rock salt LiF, +1% uniaxial strain along [001], other dimensions held by DFT (PBE) → strain energy Es 0.048 meV atom⁻¹, uniaxial normal stress (compression negative) 1.071 GPa
Ga2AlN3 (space group P3m1, trigonal), +2.4% biaxial strain in the (10-10) plane by PET-OMAD-S (machine-learned potential) → strain energy Es 14.33 meV atom⁻¹, ⟨σ∥⟩ (tension positive) 8.416 GPa
zinc-blende GaP (space group F-43m), +2.4% biaxial strain in the (001) plane, other dimensions held by MACE-MPA-0 (machine-learned potential) → strain energy Es 13.16 meV atom⁻¹, ⟨σ∥⟩ (tension positive) 4.042 GPa
HfAgGa2 (space group P4/mmm, tetragonal), -3% biaxial strain in the (001) plane by DFT (PBE) (remark: doubtful) → strain energy Es 19.24 meV atom⁻¹
Ge2SeTe (space group Cm, monoclinic), +0.75% uniaxial strain along [010] by r2SCAN meta-GGA → strain energy Es 0.304 meV atom⁻¹, uniaxial normal stress (compression negative) 0.495 GPa
Ge3Si (space group P63mc), +4.5% shear strain between [0001] and [1-100] by r2SCAN meta-GGA → strain energy Es 6.807 meV atom⁻¹, shear stress τ 2.223 GPa
NaBaBi (space group P-62m, hexagonal), +2.25% biaxial strain in the (0001) plane, other dimensions held by SevenNet-0 (machine-learned potential) → strain energy Es 5.401 meV atom⁻¹, ⟨σ∥⟩ (tension positive) 0.954 GPa
Si2GeN4 (space group P21/m), +2% uniaxial strain along [100], other dimensions held by PET-OMat-S (machine-learned potential) → strain energy Es 4.594 meV atom⁻¹, uniaxial normal stress (compression negative) 6.546 GPa